PBEsol run on In2GaSe4, atomically thin sheet, both in-plane lattice constants changed by -1.5% finished: theoretical band gap = 0.00 eV
PBE run on HfZr5N6 in Cm, No. 8 finished: theoretical band gap = 0.00 eV
PBE0 run on Ga2B2AsPSb2 in Pm, No. 6 finished: theoretical band gap = 0.97 eV
HSE06 run on CuAu-type InGaAs2, [110] axis strained by +3%, remaining dimensions unchanged (remark: doubtful: the step to a band edge, which was taken from another method's bands, may not hold here) finished: theoretical band gap = 0.00 eV; vs experiment: Ga0.5In0.5As (alloy, F-43m): band gap = 0.72 eV (polycrystal, 300 K, direct, n = 5e16 to 2.5e18 cm-3, photoconductivity)
PBE run on MoReSn2S8 in Pmm2, No. 25 finished: theoretical band gap = 0.00 eV
optB88-vdW run on Ge2S2TeSe in P3m1 finished: theoretical band gap = 0.00 eV
rVV10 run on Sn5Cd3O8 in Cm, No. 8 finished: theoretical band gap = 0.37 eV
LDA run on W3VS8 in Imm2, No. 44, [100] axis strained by +1%, remaining dimensions unchanged finished: theoretical band gap = 0.00 eV